Within ωB97M-V//PBE0-D3(BJ), the gas-phase reaction AlMeCl2(OH2) → AlMeCl2 + H2O (remark: this method missed its lab check) is found to have a bond dissociation enthalpy, ΔH_298 of 98.4 kJ mol⁻¹, a reaction Gibbs free energy at 298 K and 1 bar of 57 kJ mol⁻¹, a reaction Gibbs free energy at 500 K and 1 bar of 30 kJ mol⁻¹ and a reaction Gibbs free energy at 700 K and 1 bar of 3 kJ mol⁻¹.
the gas-phase reaction AlCl2(NCO) → AlCl2 + NCO was studied in r2SCAN-D4//PBE0-D3(BJ) (remark: not checked against measurements), where its bond dissociation enthalpy, ΔH_298 equals 483.6 kJ mol⁻¹.
the gas-phase reaction CuCp(PH3) → CuCp + PH3 was studied in ωB97M(2)//PBE0-D3(BJ) (remark: this method missed its lab check), where its bond dissociation enthalpy, ΔH_298 equals 199.3 kJ mol⁻¹.
Within ωB97M-V//PBE0-D3(BJ), the gas-phase reaction TeH(SH) → TeH + SH (remark: not checked against measurements; spin-orbit coupling is treated only roughly) is found to have a bond dissociation enthalpy, ΔH_298 of 208.1 kJ mol⁻¹, a reaction Gibbs free energy at 298 K and 1 bar of 172 kJ mol⁻¹, a reaction Gibbs free energy at 500 K and 1 bar of 147 kJ mol⁻¹ and a reaction Gibbs free energy at 700 K and 1 bar of 122 kJ mol⁻¹.
the gas-phase reaction Ir(MeCp)(cod) → Ir(cod) + MeCp (cod: 1,5-cyclooctadiene) was studied in ωB97M(2)//PBE0-D3(BJ) (remark: not checked against measurements; far from the other functionals), where its bond dissociation enthalpy, ΔH_298 equals 512.2 kJ mol⁻¹.
the gas-phase reaction LaCl3(NH2Me) → LaCl3 + MeNH2 was studied in ωB97M(2)//PBE0-D3(BJ) (remark: not checked against measurements), where its bond dissociation enthalpy, ΔH_298 equals 131.3 kJ mol⁻¹.
the gas-phase reaction Mo(NtBu)2(NEtMe)2 → Mo(NtBu)2(NEtMe) + NEtMe was studied in ωB97M-V//PBE0-D3(BJ) (remark: not checked against measurements), where its bond dissociation enthalpy, ΔH_298 equals 301.1 kJ mol⁻¹, its reaction Gibbs free energy at 298 K and 1 bar equals 237 kJ mol⁻¹, its reaction Gibbs free energy at 500 K and 1 bar equals 192 kJ mol⁻¹ and its reaction Gibbs free energy at 700 K and 1 bar equals 147 kJ mol⁻¹.
Within ωB97M(2)//PBE0-D3(BJ), the gas-phase reaction NiMe2(cod) → NiMe(cod) + Me (cod: 1,5-cyclooctadiene) (remark: far from the other functionals) is found to have a bond dissociation enthalpy, ΔH_298 of 264.3 kJ mol⁻¹.
the gas-phase reaction Al(CF3)Cl2 → Al(CF3)Cl + Cl was studied in CCSD(T)//PBE0-D3(BJ) (remark: not checked against measurements), where its bond dissociation enthalpy, ΔH_298 equals 483.1 kJ mol⁻¹.
Within ωB97M-V//PBE0-D3(BJ), the gas-phase reaction GaMe(OH)2 → GaMe(OH) + OH (remark: not checked against measurements) is found to have a bond dissociation enthalpy, ΔH_298 of 434.6 kJ mol⁻¹, a reaction Gibbs free energy at 298 K and 1 bar of 387 kJ mol⁻¹, a reaction Gibbs free energy at 500 K and 1 bar of 354 kJ mol⁻¹ and a reaction Gibbs free energy at 700 K and 1 bar of 322 kJ mol⁻¹.
Within r2SCAN-D4//PBE0-D3(BJ), the gas-phase reaction SF → S + F (remark: not checked against measurements) is found to have a bond dissociation enthalpy, ΔH_298 of 358.6 kJ mol⁻¹.
the gas-phase reaction Al(dmap)3 → Al(dmap)2 + dmap (dmap: 1-dimethylamino-2-propoxo) was studied in ωB97M(2)//PBE0-D3(BJ) (remark: not checked against measurements), where its bond dissociation enthalpy, ΔH_298 equals 512.9 kJ mol⁻¹.